Computed values

r2SCAN+rVV10 predicts that the etch step (*O)(*Si)(*SiCl)SiCl + Cl2(g) → (*O)(*Si)SiCl2 + *SiCl2 (Cl2 breaking the Si-Si dimer bond; O inserted in one of its back bonds) on Si(100)-(2×1), with one Cl on each dimer atom (1.18 nm² cell) (remark: not checked against measurements) has an adsorption energy before reaction (negative if bound) of -0.21 eV.
rev-vdW-DF2//r2SCAN+rVV10 gives the reaction H2(g) + Cl* → H* + HCl(g) (exchange with a surface group; the two bonds swap partners) at a surface Ge atom next to Ge on Cl-covered Si(001)-2×1 (2.36 nm² cell) (remark: not checked against measurements) an adsorption energy before reaction (negative if bound) of -0.04 eV, a reaction energy (from the separated reactants to the separated products) of 0.55 eV, a reaction energy (from the separated reactants to the adsorbed products, before desorption) of 0.36 eV and a desorption energy of the gaseous product of 0.20 eV.
HSE06-D3(BJ)//r2SCAN+rVV10 with a ωB97M-V cluster correction gives the etch step (*N)2(*NH)SiF + H2O(g) → (*N)(*NH)SiF(OH) + *NH (H2O breaking the Si-N back bond (to *N)) on OH/NH-terminated β-Si₃N₄(0001) (6.0 OH/nm², 6.0 NH/nm²) (supercell cross-section 1.50 nm²) (remark: not checked against measurements; the surface is metastable, as it has a lower form) an adsorption energy before reaction (negative if bound) of -0.52 eV and a reaction energy (from the separated reactants to the product) of 0.44 eV.
rev-vdW-DF2//r2SCAN+rVV10 predicts that the ligand transfer F* + SOCl2 → Cl* + SOFCl, which hands Cl to a top Zn atom (originally bonded to 4 F and 1 O) on fluorinated wurtzite ZnO (101̄0) surface with an F coverage of 11.9 nm⁻² (1.34 nm^2 surface supercell) (remark: not checked against measurements; the surface is metastable, as it has a lower form) has an adsorption energy before reaction (negative if bound) of -0.32 eV, a reaction energy (from the separated reactants to the adsorbed products, before desorption) of 0.01 eV and a reaction energy (from the separated reactants to the separated products, in the surface's lowest form found) of -0.53 eV.
r2SCAN+rVV10 gives the reaction Si-H* + HfCl4 → Si-HfCl3* + HCl (ligand exchange on a hydrogen-ended surface) on 4H-SiC(0001), with one H on each top Si atom (periodic surface cell, 0.98 nm²) (remark: not checked against measurements; on the hexagonally stacked one of this polytype's two terraces) an adsorption energy before reaction (negative if bound) of -0.32 eV, a reaction energy (from the separated reactants to the separated products) of 2.22 eV, a reaction energy (from the separated reactants to the adsorbed products, before desorption) of 2.02 eV and a desorption energy of the gaseous product of 0.20 eV.
RPBE//r2SCAN+rVV10 predicts that the etch step CCl4(g) → CCl3 (near the surface, with no covalent bond to it) + Cl (on 1 Zr), where the CCl3 is held as a cation (CCl4 breaking its C-Cl bond) on bare (1̄11) surface of monoclinic ZrO₂ (1.33 nm^2 surface supercell) (remark: not checked against measurements) has an adsorption energy before reaction (negative if bound) of 0.35 eV and a reaction energy (from the separated reactants to the product) of 1.46 eV.
rev-vdW-DF2//r2SCAN+rVV10 gives the etch step COF2(g) → COF (on 1 Hf and 1 O) + F (on 1 Hf) (COF2 breaking its C-F bond) on bare (1̄11) surface of monoclinic HfO₂ (1.31 nm^2 surface supercell) (remark: not checked against measurements) an adsorption energy before reaction (negative if bound) of -0.64 eV and a reaction energy (from the separated reactants to the product) of -2.72 eV.
rev-vdW-DF2//r2SCAN+rVV10 gives the reaction O-H* + Si(OEt)4 → O-Si(OEt)3* + EtOH (first ligand exchange) on OH-terminated α-Al₂O₃(0001) with a bridging-OH coverage of 15.3 per nm² (periodic surface cell, 1.37 nm²) (remark: not checked against measurements) an adsorption energy before reaction (negative if bound) of -0.95 eV, a reaction energy (from the separated reactants to the separated products) of -0.59 eV, a reaction energy (from the separated reactants to the separated products, at the best site found) of -0.75 eV, a reaction energy (from the separated reactants to the adsorbed products, before desorption) of -1.39 eV and a desorption energy of the gaseous product of 0.80 eV.
rev-vdW-DF2//r2SCAN+rVV10 gives the reaction SiH2Cl2(g) → SiH2Cl* + Cl* (dissociative adsorption; SiH2Cl goes to the N atom and Cl to the Ga atom) at two bonded surface atoms (bare Ga and bare N) on GaN(112̄0) (clean surface) (slab area 1.14 nm² per cell) (remark: not checked against measurements) an adsorption energy before reaction (negative if bound) of -0.98 eV and a reaction energy (from the separated reactants to the product) of -2.18 eV.
RPBE//r2SCAN+rVV10 gives the reaction SiHCl3(g) → SiHCl2* + Cl* (dissociative adsorption; SiHCl2 goes to the As atom and Cl to the Si atom) at the two atoms of one dimer (bare Si and bare As) on otherwise H-terminated Si(001)-(2×1) (periodic surface cell, 2.36 nm²) (remark: not checked against measurements) an adsorption energy before reaction (negative if bound) of 0.23 eV and a reaction energy (from the separated reactants to the product) of 0.49 eV.
rev-vdW-DF2//r2SCAN+rVV10 predicts that the etch step (*O)SiF3 + SF4(g) → *OSF3 + SiF4(g) (SF4 breaking the last Si-O back bond; once the site has reacted with 2 HF) on a-SiO₂ (4.1 OH/nm²) (Si site, reactant r(Si-F) = 1.56, 1.57, 1.57 Å and r(Si-O) = 1.60 Å, rupture of the 1.60 Å bond, A_cell = 1.45 nm²) (remark: not checked against measurements; one patch of a glass that a learned potential made; one site of one small amorphous model; the surface is metastable, as it has a lower form) has an adsorption energy before reaction (negative if bound) of -0.42 eV, a reaction energy (from the separated reactants to the separated products) of 0.24 eV, a reaction energy (from the separated reactants to the separated products, at the best site found) of -0.46 eV and a reaction energy (from the separated reactants to the adsorbed products, before desorption) of -0.08 eV.
rev-vdW-DF2//r2SCAN+rVV10 gives the ligand transfer F* + Hacac → acac* + HF, which hands acac to the added Zr atom (originally bonded to 6 F) on β-ZrF₄(100) slab with one ZrF₄ unit added (1.54 nm^2 surface supercell) (remark: not checked against measurements) an adsorption energy before reaction (negative if bound) of -1.29 eV and a reaction energy (from the separated reactants to the separated products, in the surface's lowest form found) of -0.71 eV.
r2SCAN+rVV10 gives the etch step (*Ge)2(*GeCl)GeCl + H2O(g) → (*Ge)2GeCl(OH) + *GeHCl (H2O breaking the Ge-Ge dimer bond) on Ge(100)-(2×1), with one Cl on each dimer atom (1.28 nm² cell) (remark: not checked against measurements) an adsorption energy before reaction (negative if bound) of -0.41 eV, a reaction energy (from the separated reactants to the product) of 0.55 eV and a reaction energy (from the separated reactants to the product, at the best site found) of 0.42 eV.
HSE06-D3(BJ)//r2SCAN+rVV10 predicts that the ligand transfer F* + AlCl3 → Cl* + AlFCl2, which hands Cl to a top Ga atom (originally bonded to 3 F and 2 O) on (010) surface of fluorinated β-Ga₂O₃, 11.6 F atoms/nm² (1.37 nm^2 surface supercell) (remark: not checked against measurements; the surface is metastable, as it has a lower form) has an adsorption energy before reaction (negative if bound) of -2.47 eV, a reaction energy (from the separated reactants to the separated products) of -0.69 eV, a reaction energy (from the separated reactants to the adsorbed products, before desorption) of -2.59 eV and a desorption energy of the gaseous product of 1.90 eV.
ωB97M-V//r2SCAN+rVV10 gives the reaction SiCl2(g) + Cl* → SiCl3* (insertion in a surface bond) at a surface Si atom on Cl-terminated Si₀.₇₅Ge₀.₂₅(001)-(2×1), pseudomorphically strained to Si (−1.0%) (periodic surface cell, 2.36 nm²) (remark: not checked against measurements; one random arrangement of the alloy) an adsorption energy before reaction (negative if bound) of -0.30 eV and a reaction energy (from the separated reactants to the product) of -1.50 eV.
HSE06-D3(BJ)//r2SCAN+rVV10 predicts that the reaction Cl(g) + H* → HCl(g) (abstraction by a radical) at a surface Si atom that is rebonded to a step on Si(001)-(2×1)-H surface with SB steps (rebonded) (periodic surface cell, 4.73 nm²) (remark: not checked against measurements; an electron probably moves on adsorption; the surface has already gained unpaired spins) has an adsorption energy before reaction (negative if bound) of -1.84 eV.
RPBE//r2SCAN+rVV10 predicts that the ligand transfer F* + AlCl(CH3)2 → Cl* + AlF(CH3)2, which hands Cl to a top Hf atom (originally bonded to 6 F) on HfF₄ (100) surface (1.52 nm^2 surface supercell) (remark: not checked against measurements) has an adsorption energy before reaction (negative if bound) of -0.30 eV, a reaction energy (from the separated reactants to the separated products) of 0.15 eV, a reaction energy (from the separated reactants to the adsorbed products, before desorption) of -0.31 eV and a desorption energy of the gaseous product of 0.46 eV.
rev-vdW-DF2//r2SCAN+rVV10 predicts that the etch step (*NH)2(*O)Si(OH) + HF(g) → (*NH)2SiF(OH) + *OH (HF breaking the Si-O back bond, with a neighbouring group of the surface as the proton's relay) on amorphous Si2N2O with 1.7 NH2, 3.4 OH and 3.4 NH per nm² (at the Si that starts bonded to O at 1.62, O at 1.66, N at 1.70 and N at 1.73 Å, whose 1.66 Å bond breaks, 1.18 nm² cell) (remark: not checked against measurements; one patch of a glass that a learned potential made; one site of one small amorphous model; the surface is metastable, as it has a lower form) has an adsorption energy before reaction (negative if bound) of -0.48 eV and a reaction energy (from the separated reactants to the product, at the best site found) of -0.73 eV.